* LaAg$_{2}$Al$_{3}$ (space group P6/mmm), fixed LaPd$_{2}$Al$_{3}$ cell: DFT (PBEsol) density of states within about 0.2 eV of the Fermi level 0.277 states/eV per atom, Drude plasma energy (mean over directions) 4.347 eV, Drude plasma energy (in the basal plane) 4.536 eV, Drude plasma energy (along c) 3.943 eV, resistivity times mean free path, ρλ (mean over directions) 18.44 10⁻¹⁶ Ω m², resistivity times mean free path, ρλ (in the basal plane) 16.62 10⁻¹⁶ Ω m²
* ScRuNiIn (space group F$\bar{4}$3m): optPBE-vdW lowest optical phonon at the zone centre (negative if imaginary) 155.2 cm⁻¹
* Ga$_{2}$Al$_{3}$P$_{3}$As$_{2}$ (space group Imm2), P = 1 GPa: r2SCAN meta-GGA lattice constant a 3.908 Å, lattice constant b 19.54 Å, lattice constant c 5.526 Å, density 3.645 g/cm³, mean distance to the nearest neighbour 2.374 Å, shortest distance from Al to its first shell of neighbours 2.365 Å
* In$_{4}$PAsSb$_{2}$ (space group I$\bar{4}$2m): TASK mean electron mass 0.03 m_e
* Cu$_{2}$HgSiSe$_{4}$ (space group I$\bar{4}$2m), (001) in-plane biaxial strain of -4.5%: HISS+SOC calculated band gap 1.76 eV
* In$_{5}$GaAs$_{6}$ (space group P31m): optB88-vdW (remark: doubtful: it includes the strain energy of another functional's geometry) energy of formation -0.21 eV/atom
* Zr$_{5}$Cr (space group P4/mmm): PET-OMat-S (machine-learned potential) lowest optical phonon at the zone centre (negative if imaginary) 47.77 cm⁻¹
* AuSbAs$_{2}$ (space group I$\bar{4}$2d): MACE-MPA-0 (machine-learned potential) (remark: without LO-TO splitting) top optical phonon 187 cm-1
* TiNb$_{2}$Ir$_{9}$ (space group P$\bar{3}$m1): DFT-LDA energy of formation -0.67 eV/atom
* ordered TiS$_{1.25}$Te$_{0.75}$ (space group P3m1): rVV10 lowest optical phonon at the zone centre (negative if imaginary) 14.56 cm⁻¹
* sanmartinite (ZnWO$_{4}$), under uniaxial strain of +1% in the [010] direction: DFT-LDA energy relative to the unstrained cell 0.488 meV/atom, uniaxial stress, positive in tension 1.569 GPa
* TiS (space group P$\bar{6}$m2), +0.75% [1$\bar{1}$00]/[0001] shear strain: GFN1-xTB (tight binding) lowest optical phonon at the zone centre (negative if imaginary) 239.8 cm⁻¹
* Cs$_{2}$NbO$_{3}$F (space group I4mm): DFT-LDA (remark: doubtful: it includes the strain energy of another functional's geometry) energy of formation -2.85 eV/atom
* V$_{4}$N$_{3}$ (space group I4/mmm): GAM volume 9.6 Å³/atom
* BaCd$_{2}$AgSi (space group I4mm): DFT-LDA volume 23.1 Å³/atom
* Pt$_{2}$Si (space group I4/mmm), (100) in-plane biaxial strain of -1.2%: PET-OMAD-S (machine-learned potential) (remark: without LO-TO splitting) top optical phonon 351 cm-1